Computed values

Calculations on HfTaC2 [R-3m] with r2SCAN yield a Wad on α-Al2O3(0001) (r2SCAN) of 0.79 J m⁻², an excess energy per unit area of the interface with (0001)-oriented sapphire at the r²SCAN level of 2.85 J m⁻² and a wetting ratio Wa/Wc on α-Al₂O₃(0001) from the r2SCAN meta-GGA of 0.22.